formula	symmetry	system	theory	remark	result
Co	P6_3/mmc	(0001) cleavage with Mg replacing Co atoms at the fracture plane, 4.78 Mg per nm² or 1 per 4 primitive cells of the plane, neutral cell, cut between atomic planes 1.98 Å apart	DFT (PBEsol)	not checked against measurements	change in rigid work of separation per Mg atom relative to the pure crystal -0.66 eV; maximum traction under rigid separation 32.2 GPa; peak traction change Δσ_max/σ_max,0 relative to the pure crystal -11.4 %
Ru	P6_3/mmc	(0001) cleavage with Mg replacing Ru atoms at the fracture plane, 3.95 Mg per nm² or 1 per 4 primitive cells of the plane, neutral cell, cut between atomic planes 2.13 Å apart	r2SCAN+rVV10 on r2SCAN geometries	not checked against measurements	change in rigid work of separation per Mg atom relative to the pure crystal -1.30 eV; maximum traction under rigid separation (estimated at the r2SCAN peak-traction opening) 36.5 GPa; relative change in peak traction compared with the pure crystal, estimated at the r2SCAN peak opening -13.1 %
Al	Fm-3m	(111) cleavage with Mg replacing Al atoms at the fracture plane, 3.63 Mg per nm² or 1 per 4 primitive cells of the plane, neutral cell, cut between atomic planes 2.30 Å apart	r2SCAN+rVV10 on r2SCAN geometries	not checked against measurements	change in rigid work of separation per Mg atom relative to the pure crystal -0.25 eV; maximum traction under rigid separation (estimated at the r2SCAN peak-traction opening) 12.8 GPa; relative change in peak traction compared with the pure crystal, estimated at the r2SCAN peak opening -8.2 %
Cu	Fm-3m	(111) cleavage with Mg replacing Cu atoms at the fracture plane, 4.52 Mg per nm² or 1 per 4 primitive cells of the plane, neutral cell, cut between atomic planes 2.06 Å apart	RPBE on rescaled r2SCAN geometries	not checked against measurements	change in rigid work of separation per Mg atom relative to the pure crystal -0.17 eV; maximum traction under rigid separation (estimated at the r2SCAN peak-traction opening) 16.0 GPa; relative change in peak traction compared with the pure crystal, estimated at the r2SCAN peak opening -7.8 %